DFT results

## YPt2Cu2 in I4/mmm
r2SCAN meta-GGA results
V/N: 17 Å3/atom

## YCoSi3 in I4mm
r2SCAN meta-GGA results
formation enthalpy: -0.6 eV per atom

## BaLaNi2 in Amm2
r2SCAN meta-GGA results
zz component of the Ba electric-field-gradient tensor in its principal axis system: 6.29 ×10²¹ V/m²
asymmetry parameter of the electric field gradient at Ba: 0.87
Ba NQCC (absolute value): 35.9 MHz
frequency of the uppermost Ba NQR line: 20.1 MHz
zz component of the La electric-field-gradient tensor in its principal axis system: 11.3 ×10²¹ V/m²
asymmetry parameter of the electric field gradient at La: 0.42

## C36H24Cl4N2O8 in P-1
r²SCAN+rVV10 results
zz component of the N electric-field-gradient tensor in its principal axis system: 2.53 ×10²¹ V/m²
asymmetry parameter of the electric field gradient at N: 0.75
N NQCC (absolute value): 1.25 MHz
frequency of the uppermost N NQR line: 1.17 MHz

## MnTi4S8 in P-3m1
r²SCAN+rVV10 results
bare plasma frequency ωpl: 1.42 eV
Fermi-surface rms average of vF: 2.37 ×10⁵ m/s
ρ0 × λ: 63.8 ×10⁻¹⁶ Ω m²
minimum unscreened plasma frequency: 0.40 eV
largest principal value of ωp: 1.71 eV
ρ × λ (best axis): 44.3 ×10⁻¹⁶ Ω m²

## AlZrSbO6 in P42nm
r2SCAN meta-GGA results
valence-band hole effective mass within the ab plane: 1.7 mₑ
m*h,∥c: 2.0 mₑ

## Tl2SeBr2Cl4 in I4/m
r²SCAN+rVV10 shifted to the HSE06 gap results
no(589 nm): 2.53
refractive index for 589 nm light polarised parallel to the c-axis: 2.81

## Rb3Ta(O2)4 in I-42m
r²SCAN shifted to the HSE06 gap results
static index of refraction (electronic only): 1.66
optical dielectric constant: 2.76
n(589 nm): 1.68
long-wavelength birefringence: 0.090
Δn at 589 nm: 0.093
Abbe coefficient: 57